{"formula": "cubic gallium(III) antimonide", "sg": "F-43m, #216", "case": "sheared along [-1-12] on (111), cell otherwise free to relax", "xc": "r2SCAN", "distance between the Ga-Sb neighbours that the load stretches most (at 0% shear strain) [Å]": 2.657, "distance between the Ga-Sb neighbours that the load stretches most (at 1.4% shear strain) [Å]": 2.657, "distance between the Ga-Sb neighbours that the load stretches most (at 3.5% shear strain) [Å]": 2.658, "distance between the Ga-Sb neighbours that the load stretches most (at 7% shear strain) [Å]": 2.664, "distance between the Ga-Sb neighbours that the load stretches most (at 10.5% shear strain) [Å]": 2.673, "distance between the Ga-Sb neighbours that the load stretches most (at 14% shear strain) [Å]": 2.687}